Computed values

At the r2SCAN+rVV10 level, a free-standing (001) film of 6 cation layers cut from polar orthorhombic (Pca21) HfO2 (polar axis c, with 1 × (O²⁻ added on the positive face and O²⁻ taken off on the negative face) per 26 Å² cell, faces named by its polarization as cut) (remark: not checked against measurements; the film left that phase as it relaxed, and what it became depends on the search) shows a percentage change from bulk in the separation of cation layers 1 and 2 (labelled from the positively polarised face) of 4.6 %, a percentage change from bulk in the separation of cation layers 2 and 3 (labelled from the positively polarised face) of 4.1 %, a percentage change from bulk in the separation of cation layers 3 and 4 (labelled from the positively polarised face) of 3.8 %, a percentage change from bulk in the separation of cation layers 4 and 5 (labelled from the positively polarised face) of 4.1 % and a percentage change from bulk in the separation of cation layers 5 and 6 (labelled from the positively polarised face) of 4.6 %.
According to r2SCAN+rVV10, an unsupported (001) nanosheet comprising 6 cationic layers of antipolar Pbca-Hf$_{0.5}$Zr$_{0.5}$O$_2$ (orientation given in the axes of a 10.0 × 5.2 × 5.1 Å cell, Hf planes alternating with Zr planes, 2 H$_2$O per surface, in-plane cell area 53 Å²) (remark: not checked against measurements) has a bulk-referenced out-of-plane strain between cation planes 1 and 2 (labeled from the surface, two-face average) of -2.5 %, a bulk-referenced out-of-plane strain between cation planes 2 and 3 (labeled from the surface, two-face average) of -0.1 % and a bulk-referenced out-of-plane strain between cation planes 3 and 4 (labeled from the surface, two-face average) of -0.3 %.
At the r2SCAN+rVV10 level, a slab model of the orthorhombic Pca21 ZrO$_2$ (111) surface (free-standing, 8 cation layers) (polar axis along c, 4 H$_2$O adsorbed on each surface per 46 Å² cell) (remark: not checked against measurements) shows a percentage change from bulk in the separation of cation layers 1 and 2 (labelled from the positively polarised face) of 1.0 %, a percentage change from bulk in the separation of cation layers 2 and 3 (labelled from the positively polarised face) of 0.7 %, a percentage change from bulk in the separation of cation layers 3 and 4 (labelled from the positively polarised face) of 0.6 %, a percentage change from bulk in the separation of cation layers 4 and 5 (labelled from the positively polarised face) of 0.6 %, a percentage change from bulk in the separation of cation layers 5 and 6 (labelled from the positively polarised face) of 0.7 % and a percentage change from bulk in the separation of cation layers 6 and 7 (labelled from the positively polarised face) of 0.6 %.
At the r2SCAN+rVV10 level, a free-standing (110) film of 16 cation layers cut from rock salt (Fm-3m) MgO (bare) (remark: this method missed its lab check) shows a bulk-referenced out-of-plane strain between cation planes 1 and 2 (labeled from the surface, two-face average) of -13.3 %, a bulk-referenced out-of-plane strain between cation planes 2 and 3 (labeled from the surface, two-face average) of 6.5 %, a bulk-referenced out-of-plane strain between cation planes 3 and 4 (labeled from the surface, two-face average) of -2.3 %, a bulk-referenced out-of-plane strain between cation planes 4 and 5 (labeled from the surface, two-face average) of 1.0 %, a bulk-referenced out-of-plane strain between cation planes 5 and 6 (labeled from the surface, two-face average) of -0.4 % and a bulk-referenced out-of-plane strain between cation planes 6 and 7 (labeled from the surface, two-face average) of 0.2 %.
At the r2SCAN+rVV10 level, a free-standing rutile (P42/mnm) TiO$_2$(101) slab with 6 cation layers (in-plane lattice constants optimized, areas taken before relaxation, unpassivated) (remark: this method missed its lab check) shows a bulk-referenced out-of-plane strain between cation planes 1 and 2 (labeled from the surface, two-face average) of -5.3 %, a bulk-referenced out-of-plane strain between cation planes 2 and 3 (labeled from the surface, two-face average) of 3.4 % and a bulk-referenced out-of-plane strain between cation planes 3 and 4 (labeled from the surface, two-face average) of -2.4 %.
According to r2SCAN+rVV10, a free-standing rutile (P42/mnm) SnO$_2$(110) slab with 4 cation layers (2×1 supercell, 2 × (NH substituted for O) per 43 Å² cell on each surface) (remark: not checked against measurements) has a bulk-referenced out-of-plane strain between cation planes 1 and 2 (labeled from the surface, two-face average) of 0.6 % and a bulk-referenced out-of-plane strain between cation planes 2 and 3 (labeled from the surface, two-face average) of 0.0 %.
At the r2SCAN+rVV10 level, a ($\bar{2}$01)-oriented freestanding β-Ga$_2$O$_3$ (C2/m) film 6 cation layers thick (hkl for a 12.2 × 3.0 × 5.8 Å cell, 2×1 in-plane cell, +2 HCl per face per 45 Å²) (remark: not checked against measurements) shows a bulk-referenced out-of-plane strain between cation planes 1 and 2 (labeled from the surface, two-face average) of 3.3 %, a bulk-referenced out-of-plane strain between cation planes 2 and 3 (labeled from the surface, two-face average) of -0.6 % and a bulk-referenced out-of-plane strain between cation planes 3 and 4 (labeled from the surface, two-face average) of 0.8 %.